Task: estimate the r²SCAN result for hexagonal Fe3Sn (P6_3/mmc) (remark: doubtful: it includes the strain energy of another functional's geometry).
Answer: formation energy from the elements 0.08 eV atom⁻¹

Task: estimate the PBEsol result for a (100) film of HfPt2Cu (about 8 Å thick ({110} on the underlying tetragonal axes)).
Answer: workfunction 4.69 eV

Q: What does SevenNet-0 (machine-learned potential) give for Sb substituting for Bi in Ba2ScBiO6 (Fm-3m) (1 in 4)?
A: The substitution energy E_sub is -2.43 eV.

Q: What does r²SCAN give for substitutional Pd on the Zn site (Pd_Zn) in monoclinic Ba2ZnO3 (C2/c) (site fraction 1/4)?
A: The theoretical HOMO-LUMO energy gap ΔEHL is 1.266 eV.

Task: estimate the HSE06 result for substitutional Ta on the Ti site (Ta_Ti) (site 3 of 3) in Na2Ti3O7-type lithium trititanate (site fraction 1/12).
Answer: theoretical largest energy gap near the Fermi level 4.403 eV and theoretical HOMO-LUMO energy gap ΔEHL 0.000 eV

Task: estimate the HSE12s result for trigonal La6Co2Pd (11-20) (P-31m) (film thickness 3.5 Å).
Answer: theoretical band gap 0.00 eV

Task: estimate the N12 result for a neutral Ag vacancy defect (v_Ag) (site 5 of 7) in orthorhombic PtPdAg14 (Amm2) (calculated in a cell of 32 atoms).
Answer: N(E) within ~0.4 eV of EF 0.312 states/eV per atom

Task: estimate the HSE06 result for rhombohedral BaPdGe2 (11-20) (R-3m) (film thickness 4.3 Å) (remark: doubtful).
Answer: N(E) within ~0.2 eV of EF 0.374 states/eV per atom